{"compound": "NiCu3Al4", "space_group": "#47", "system": "under uniaxial strain of +1.2% in the [100] direction", "method": "DFT-PBEsol", "distance from aluminum to the furthest atom in its first coordination sphere [Å]": 2.983, "average strain perpendicular to the loading direction [%]": -0.473}
{"compound": "Ga5AlN3Sb3", "space_group": "#6", "system": "under biaxial strain of -1% in the (010) plane", "method": "DFT-PBE", "distance from aluminum to the furthest atom in its first coordination sphere [Å]": 1.976}
{"compound": "AlCoPtNi", "space_group": "#47", "system": "under uniaxial strain of -2% in the [001] direction", "method": "DFT-PBEsol", "distance from aluminum to the furthest atom in its first coordination sphere [Å]": 2.595, "average strain perpendicular to the loading direction [%]": 0.774}
{"compound": "PtNi3Al4", "space_group": "#6", "system": "under uniaxial strain of +1% in the [010] direction", "method": "DFT-PBEsol", "distance from aluminum to the furthest atom in its first coordination sphere [Å]": 2.942, "average strain perpendicular to the loading direction [%]": -0.282}
{"compound": "Ga2AlInAsBi3", "space_group": "#8", "system": "under uniaxial strain of -1% in the [010] direction", "method": "DFT-PBEsol", "distance from aluminum to the furthest atom in its first coordination sphere [Å]": 2.837, "average strain perpendicular to the loading direction [%]": 0.321}
{"compound": "AlIn3Sb2Bi2", "space_group": "Fmm2", "system": "-2% uniaxial strain along [010]", "method": "DFT-PBE", "distance from aluminum to the furthest atom in its first coordination sphere [Å]": 2.953, "average strain perpendicular to the loading direction [%]": 0.957}
{"compound": "GaAlAsSb", "space_group": "#25", "method": "DFT-PBE", "distance from aluminum to the furthest atom in its first coordination sphere [Å]": 2.655}
{"compound": "Ce2Al2GeSi", "space_group": "#44", "system": "under uniaxial strain of +1% in the [001] direction", "method": "DFT-PBE", "distance from aluminum to the furthest atom in its first coordination sphere [Å]": 2.482, "average strain perpendicular to the loading direction [%]": -0.319}